HSE06 run on alpha-Al2O3 (R-3c), Zn on Al's site next to Zr on Al's site, in its lowest form at each charge (remark: the supercell may bias an open shell's anisotropy; its two charges lie on unlike sites or axes; not checked against measurements) finished: CTL (0/-1) referenced to the valence band edge, cell volume changed hydrostatically by -1.5% = 6.686 eV, CTL (0/-1) referenced to the valence band edge, cell volume changed hydrostatically by +1.5% = 6.590 eV, thermodynamic transition level ε(0/-1) relative to the valence band maximum under -2% biaxial strain in the (001) plane = 6.602 eV, thermodynamic transition level ε(0/-1) relative to the valence band maximum under +2% biaxial strain in the (001) plane = 6.415 eV, Fermi level above E_V at which the stable charge state changes between 0 and -1, for the lowest-energy defect orientation at -1% strain under uniaxial stress along [100] = 6.618 eV, Fermi level above E_V at which the stable charge state changes between 0 and -1, for the lowest-energy defect orientation at +1% strain under uniaxial stress along [100] = 6.576 eV
HSE06 run on 4H-SiC (P63mc), Al on Si's site next to B on C's site, in its lowest form at each charge (remark: not checked against measurements) finished: CTL (0/-1) referenced to the valence band edge, cell volume changed hydrostatically by -1.5% = 1.012 eV, CTL (0/-1) referenced to the valence band edge, cell volume changed hydrostatically by +1.5% = 1.006 eV, thermodynamic transition level ε(0/-1) relative to the valence band maximum under -2% biaxial strain in the (001) plane = 1.010 eV, thermodynamic transition level ε(0/-1) relative to the valence band maximum under +2% biaxial strain in the (001) plane = 0.893 eV, Fermi level above E_V at which the stable charge state changes between 0 and -1, for the lowest-energy defect orientation at -1% strain under uniaxial stress along [100] = 0.979 eV, Fermi level above E_V at which the stable charge state changes between 0 and -1, for the lowest-energy defect orientation at +1% strain under uniaxial stress along [100] = 0.992 eV